Computed values

formula, space group, case, theory, remark, result, experiment
Al2TeSe, -, free-standing 2D crystal, PBEsol, -, directionally averaged hole effective mass (harmonic mean) 0.222 m₀; average in-plane Young's modulus Y2D 62.38 N/m, -
Hg2BeS2Se, No. 156, -, PBE, doubtful, ΔEf -0.28 eV/atom, -
wurtzite MgTe, P63mc, -, r2SCAN, -, calculated band gap Eg 3.18 eV, "band gap = 3.49 eV (β, wurtzite, direct)"
PtS2 (platinum disulfide), -, "free-standing 2D crystal, strained +4.8% along both in-plane axes", PBE, -, "calculated direct gap Eg,dir 1.470 eV", -
VSeTe, -, "sheet, on the lattice of MoSeTe", PBE, without LO-TO splitting, ω_max(Γ) 325 cm^-1, -
WMo3S8, No. 44, -2% biaxial strain parallel to (010), optB88-vdW, -, mean atomic volume 17.9 Å³ per atom, -
Ga2Pb2Te5, No. 164, -, r²SCAN+rVV10, doubtful: two programs disagree under rev-vdW-DF2, cell parameter along the c axis 17.66 Å, -
SnHfSe4, No. 164, -, PBE+D3(BJ), -, incompressibility 35 GPa, -
NiAs-type CrSb, P63/mmc, at 5 GPa, r2SCAN, -, magnetic moment per atom 1.53 μB/atom, -
BiSbSe3, Immm, -, r2SCAN, -, ρ 6.827 g/cc; average nearest-neighbor distance 2.864 Å; a-axis lattice constant 4.114 Å; unit cell dimension b 6.033 Å; cell parameter along the c axis 22.25 Å; average distance from the Se site to its 6 nearest neighbors 3.044 Å, -
Zr2LaNaO6, No. 123, pressurized to 8 GPa, PBE, doubtful, conduction-band effective mass 0.61 m₀, -
Al2GaAs3, No. 9, -, PBE+D3(BJ), doubtful, conduction-band effective mass 0.09 m₀, -